DFT results

Within TASK, C on Si's site near the interface of SiO2 on 4H-SiC(11-20) (0.6 Å into the amorphous SiO2 from interface 2, at a site bonded to 1 C + 3 O) (remark: one site in one model; the same calculation in HSE06 missed its lab check) is found to have a transition level above valence band of 4H-SiC (+2/0) of 0.07 eV.